Simulation summary

crystal & system & method & result \\
\hline
fourth transition state in the aqueous cleavage of the Si-N bond of Si(NH2)F2-NH2 (a cluster model of silicon nitride) by acid hydrolysis with H3O⁺ & 3 further explicit waters, etchant at 1 mol/L, associative path; at this point: Si-O forms & ωB97M-V/SMD//B3LYP-D4 & Wiberg index of the scissile Si–N bond to the leaving group 0.49; intrinsic atomic orbital (IAO) charge on the Si center 1.93 e; leaving N atom charge (IAO) -0.76 e; Wiberg bond order (WBO) of the forming silicon–oxygen bond 0.16 \\
fifth transition state in the aqueous cleavage of the Si-N bond of Si(NH2)2(OH)-NHSiH3 (a cluster model of silicon nitride) by H2F3⁻ & 3 further explicit waters, etchant at 1 mol/L, associative path; at this point: H transfer & ωB97M-V/SMD//B3LYP-D4 & Wiberg index of the scissile Si–N bond to the leaving group 0.43; intrinsic atomic orbital (IAO) charge on the Si center 1.84 e; leaving N atom charge (IAO) -0.94 e \\
the third intermediate in the aqueous cleavage of the Si-N bond of Si(SiH3)(NH2)2-NHSiH3 (a cluster model of silicon-rich nitride) by HF2⁻ & 3 further explicit waters, etchant at 1 mol/L, associative path; at this point: adduct & ωB97M-V/SMD//B3LYP-D4 & Wiberg index of the scissile Si–N bond to the leaving group 0.43; intrinsic atomic orbital (IAO) charge on the Si center 1.51 e; leaving N atom charge (IAO) -0.96 e \\
first intermediate in the aqueous cleavage of the Si-N bond of SiF3-N(SiH3)2 (a cluster model of silicon nitride) by HF with HCl & 3 further explicit waters, etchant at 1 mol/L, its parts already together, associative path; at this point: adduct & ωB97M-V/SMD//B3LYP-D4 & Wiberg index of the scissile Si–N bond to the leaving group 0.77; intrinsic atomic orbital (IAO) charge on the Si center 1.99 e; leaving N atom charge (IAO) -1.33 e \\